DFT results

compound	space group	system	theory	E_vac − E_VBM [eV]
ZnBi2O4	C2/m	(010) surface, 5.1 Å film	GGA-PBEsol	5.0
tetragonal CsRbCaCl4 (100) surface	I4mm	13.3-Å-thick slab	HSE	7.0
orthorhombic RhGeTe (100) surface	Pbca	9.5-Å-thick slab	r²SCAN	5.0
trigonal SrMnTeO6 (11-20) surface	P312	10.2-Å-thick slab	HSE12	7.9
trigonal SrCoAsO6 (11-20) surface	P312	4.9-Å-thick slab	HSE	8.4
NiGeO3	R-3	(0001) surface, 13.6 Å film	N12	5.2
CdHgZn3Te5	Cm	(010) surface, 4.4 Å film	HSE	5.8
triclinic BaSiTe3 (010) surface	P-1	7.7-Å-thick slab	PBEsol+D3(BJ)	5.0